DFT results

We ran r2SCAN ΔSCF on r2SCAN+rVV10 geometries on a surface O atom (bonded to 2 Al, and to W of the adsorbate; 0.1 Å above the adsorbate-free surface's top heavy atom) beside the adsorbed product of the step O-H* + O-WCl4* → (O)2WCl3* + HCl (earlier: WCl5 binds at O-H and loses Cl as HCl) on hydroxylated α-Al<sub>2</sub>O<sub>3</sub> (0001) facet with bridge-bonded OH at a surface concentration of 15.3/nm² (coverage 0.73 per nm²) (remark: its lab check passed, but had no case like this; the product may have lower forms) and found that its O 1s initial-state shift vs. the substrate line is 1.53 eV.
When an O atom (bonded to 4 Hf at 2.17 to 2.22 Å; 3.2 Å from the defect's centre; 2.6 Å into the monoclinic HfO2 from the interface) at an O vacancy (charge +1; spin moment 1 μB; 0.8 Å into the monoclinic HfO2 from the interface) in a stack of m-HfO<sub>2</sub>(001) on a-SiO<sub>2</sub> is calculated with PBEsol ΔSCF on HSE06 geometries (remark: atoms' shifts narrowly missed their lab check; one small model of the interface), the initial-state contribution to the O 1s core-level shift relative to the same atom without the defect is 0.39 eV and the final-state contribution to the O 1s core-level shift relative to the same atom without the defect is -0.02 eV.
When a surface O atom (bonded to Si, and to Sb of the adsorbate; 0.4 Å below the adsorbate-free surface's top heavy atom) beside the adsorbed product of the step O-H* + SbI3 → O-SbI2* + HI on α-cristobalite SiO<sub>2</sub> (101) with silanol number α<sub>OH</sub> = 4.9 nm⁻² (single silanols) (coverage 0.61 per nm²) is calculated with r2SCAN ΔSCF on r2SCAN+rVV10 geometries (remark: its lab check passed, but had no case like this; the product may have lower forms), the O 1s initial-state shift vs. the substrate line is -0.16 eV.
When an O atom (bonded to C and Ti; one of 2 alike) of intact adsorbed Ti(OMe)4 on bare Cu(111) surface (coverage 1.14 per nm²) is calculated with r2SCAN ΔSCF on r2SCAN+rVV10 geometries (remark: not checked against measurements), the initial-state part of the O 1s shift (relative to O bonded to C and Ti in gaseous Ti(OMe)4, after adding the adsorbate-free surface's work function) is 1.50 eV.
We ran r2SCAN ΔSCF on r2SCAN+rVV10 geometries on a surface O atom (bonded to 5 La; 3.3 Å below the adsorbate-free surface's top heavy atom) beside reacted Cl2 (split into 2 × Cl (on La)) on (0001) face of hexagonal-phase La<sub>2</sub>O<sub>3</sub> after hydroxylation, with OH at an areal density of 10.0 nm⁻² (coverage 0.83 per nm²) (remark: its lab check passed, but had no case like this; one of several forms of this termination; the surface is metastable, as it has a lower form; the substrate's O line converged slowly; other products may be lower) and found that its O 1s initial-state shift vs. the substrate line is -0.27 eV.
When an O atom (bonded to Ru; one of 2 alike) of intact adsorbed RuO4 on Si<sub>0.5</sub>Ge<sub>0.5</sub>(100)-(2×1) slab whose dimer atoms each carry one Cl (coverage 0.82 per nm²) is calculated with r2SCAN ΔSCF on r2SCAN+rVV10 geometries (remark: not checked against measurements; one random arrangement of the alloy; at best metastable, as a reacted form is lower; a bond of the surface opens), the initial-state component of the O 1s binding energy shift with respect to O bound to Ru in gaseous RuO<sub>4</sub> is -0.13 eV.
We ran PBEsol ΔSCF on HSE06 geometries on an O atom (bonded to 2 Si at 1.61 to 1.64 Å with an angle of 159°; 3.1 Å from the defect's centre; 0.7 Å into the amorphous SiO2 from the interface) at a Si dangling bond (backed by two Si and one Ge) (charge 0; spin moment 1 μB; 0.7 Å into the Si0.75Ge0.25 from the interface) in a stack of nitrided SiO2 on Si0.75Ge0.25(110) strained to Si (remark: atoms' shifts narrowly missed their lab check; one small model of the interface) and found that its O 1s core-level shift in the initial-state approximation, relative to the average for atoms inside the amorphous SiO<sub>2</sub> in the absence of the defect is 0.06 eV and its final-state shift ΔE<sub>FS</sub>(O 1s) vs. the mean line inside a-SiO<sub>2</sub> without the defect is -1.02 eV.
We ran r2SCAN ΔSCF on r2SCAN+rVV10 geometries on an O atom (bonded to Mo, and to In of the surface) of intact adsorbed MoO2Cl2 on In<sub>2</sub>O<sub>3</sub>(111) (bixbyite, clean surface) (coverage 0.56 per nm²) (remark: its lab check passed, but had no case like this; at best metastable, as a reacted form is lower) and found that its O 1s initial-state shift vs. the substrate line is 1.41 eV.